DFT results

## an O vacancy with added N near the interface of amorphous SiO2 on amorphous InGaZnO4, 3.1 Å into the amorphous InGaZnO4 from interface 2
hybrid DFT (HSE06) results
remark: one site in one model; one charge is only metastable; the glass itself may hold the carrier; the defect moves or rebonds away from this site; includes a wider rearrangement of the stack; an unsure charge correction; its depth differs with its charge; this method missed its lab check
+4/+3 trap level above the valence band edge of amorphous InGaZnO₄: 2.79 eV